Formula & Symmetry & System & Functional & Remark & Axial ⁹¹Zr hyperfine coupling b (A∥ = a + 2b) [MHz] \\
\hline
HfZrO4 & #7 & point defect V_O, polar orthorhombic phase, Hf and Zr in alternate (001) planes, charge +1, spin 1/2, on the O site with 1 Hf and 2 Zr at a mean 2.11 Å, about C1 symmetry, nucleus: Zr with 6 O at 2.10 to 2.22 Å, with the most spin & r²SCAN on HSE06 geometries & the isotropic part lacks core polarization; in a test radical the isotropic part was over 25% off the all-electron value & -14.5 \\
alpha-quartz SiO2 & #154 & Zr_Si-V_O associate, charge +1, spin 1/2, about C1 symmetry, nucleus: Zr with 3 O at 1.89 Å, part of the defect, 3.03 Å from the atom with the most spin & DD-PBE0 on HSE06 geometries & this charge is never the stable one; the isotropic part lacks core polarization & -24.3 \\
monoclinic ZrO2 & P21/c & C on O's site next to a vacancy of O, charge +1, spin 1/2, on the O site with 4 Zr at a mean 2.21 Å and the O site with 3 Zr at a mean 2.09 Å, about C1 symmetry, nucleus: Zr with 5 O at 2.05 to 2.18 Å and 1 C at 2.18 Å, 2.18 Å from the atom with the most spin & hybrid DFT (HSE06) & this charge is never the stable one; the isotropic part lacks core polarization & -4.74 \\
ZrSiO4 & #141 & point defect V_Zr, charge +1, spin 1/2, about C1 symmetry, nucleus: Zr with 8 O at 2.00 to 2.38 Å, 2.38 Å from the atom with the most spin & PBEsol on HSE06 geometries & the state is in doubt; the isotropic part lacks core polarization & 0.35 \\